Within PBEsol, LaRu2Sb2(1 0 1) surface (I4/mmm) (4.1 Å film) is found to have a surface energy of 1.24 J/m2.
The (100) surface of Ca2Pd2Cu (Fdd2) (7.2 Å film) was studied in PBEsol, where its surface energy equals 1.18 J/m2.
Within PBEsol, HNiOCl(11-20) surface (P63mc) (5.0 Å film) is found to have a surface energy of 0.54 J/m2.
Within LDA (VWN), the (100) surface of Ti2NbZn (I4/mmm) (5.9 Å film) (remark: doubtful: it includes the strain energy of another functional's geometry) is found to have a surface energy of 2.19 J/m2.
Within HISS, IrCuO4(1 1 0) surface (I41md) (4.4 Å film) (remark: doubtful: it includes the strain energy of another functional's geometry) is found to have a surface energy of 1.07 J/m2.
The (010) surface of MgCu2SiSe3Te (Cm) (12.2 Å film) was studied in PBEsol+U (remark: doubtful: it includes the strain energy of another functional's geometry), where its surface energy equals 0.55 J/m2.
Ta2NbWRu2(1 0 0) surface (Cmmm) (8.9 Å film) was studied in r²SCAN, where its surface energy equals 2.72 J/m2.
InAl3BAs5(11-20) surface (R3m) (7.9 Å film) was studied in r²SCAN+D3(BJ)-ATM, where its surface energy equals 0.68 J/m2.
Within PBEsol, RuCoGa2(1 1 0) surface (Fm-3m) (10.3 Å film) is found to have a surface energy of 1.95 J/m2.
Within HSE06, CaCo2SiP(1 0 0) surface (I4mm) (5.7 Å film) (remark: doubtful: it includes the strain energy of another functional's geometry) is found to have a surface energy of 1.81 J/m2.
MnFe4PtNi4(1 1 0) surface (P4mm) (3.6 Å film) was studied in HSE06 (remark: doubtful: it includes the strain energy of another functional's geometry), where its surface energy equals 1.79 J/m2.
Within MACE-MPA-0 (machine-learned potential), Mg8Rh2Au(0 0 1) surface (C2/m) (12.4 Å film) is found to have a surface energy of 1.03 J/m2.
Within r²SCAN, the (11-20) surface of Mg2Pb2SnS5 (R-3m) (5.9 Å film) (remark: doubtful: it includes the strain energy of another functional's geometry) is found to have a surface energy of 0.56 J/m2.
Within SevenNet-l3i5 (machine-learned potential), InAuZrTe3(0 1 0) surface (P21/m) (6.1 Å film) is found to have a surface energy of 0.21 J/m2.
Within HSE06, the (101) surface of La4PdZn (P4/mcc) (7.0 Å film) (remark: doubtful: it includes the strain energy of another functional's geometry) is found to have a surface energy of 0.71 J/m2.
Within LDA, Pb2OF2(1 0 0) surface (P42/nmc) (16.3 Å film) (remark: doubtful: it includes the strain energy of another functional's geometry) is found to have a surface energy of 0.42 J/m2.
TiV5(1 0 0) surface (Cmmm) (6.4 Å film) was studied in TM (remark: doubtful: it includes the strain energy of another functional's geometry), where its surface energy equals 2.74 J/m2.
RuCo2Cu(1 0 0) surface (I-4m2) (5.3 Å film) was studied in PBEsol, where its surface energy equals 2.71 J/m2.
Pt3B2(10-10) surface (R-3c) (6.8 Å film) was studied in PBEsol, where its surface energy equals 2.02 J/m2.
Within PBEsol, the (110) surface of ZrCoNiSn (F-43m) (11.0 Å film) is found to have a surface energy of 1.60 J/m2.
Mo2Ru4CuAl(11-20) surface (R-3m) (10.6 Å film) was studied in PBEsol, where its surface energy equals 2.78 J/m2.
Within MS0, Pt4Sn(1 1 0) surface (I4/m) (8.9 Å film) (remark: doubtful: it includes the strain energy of another functional's geometry) is found to have a surface energy of 1.85 J/m2.
Within vdW-DF-cx, the (001) surface of LuNbO4 (C2/m) (20.2 Å film) (remark: doubtful: it includes the strain energy of another functional's geometry) is found to have a surface energy of 1.23 J/m2.
BaAlGeF(1 0 1) surface (P4/nmm) (15.5 Å film) was studied in BEEF-vdW (remark: doubtful: it includes the strain energy of another functional's geometry), where its surface energy equals 0.66 J/m2.
Within r²SCAN, Hf4C2SiGe(11-20) surface (P-6m2) (6.5 Å film) (remark: doubtful: the cell's symmetry or starting geometry may have kept it from a lower structure) is found to have a surface energy of 2.24 J/m2.
tin ditelluride(0001) surface (P-3m1) (17.1 Å film) was studied in PBEsol, where its surface energy equals 0.16 J/m2.
MgSnPAs(0 1 0) surface (Cc) (12.7 Å film) was studied in SevenNet-0+D3(BJ) (machine-learned potential), where its surface energy equals 0.75 J/m2.
YAgS2(11-20) surface (P3m1) (8.0 Å film) was studied in r²SCAN+D3(BJ)-ATM, where its surface energy equals 0.77 J/m2.
Within MACE-MPA-0 (machine-learned potential), Mo3Ru2Ni(11-20) surface (P-6m2) (6.8 Å film) is found to have a surface energy of 2.60 J/m2.
Within r²SCAN+D3(BJ)-ATM, B3N2P(1 0 0) surface (I-4m2) (8.3 Å film) is found to have a surface energy of 1.33 J/m2.
Within MS0, the (100) surface of Cr2As (P4/nmm) (10.5 Å film) (remark: doubtful: it includes the strain energy of another functional's geometry) is found to have a surface energy of 1.58 J/m2.
Within r²SCAN+SOC, AuCuIn(0 0 1) surface (I4/mmm) (6.8 Å film) (remark: doubtful: it includes the strain energy of another functional's geometry) is found to have a surface energy of 0.80 J/m2.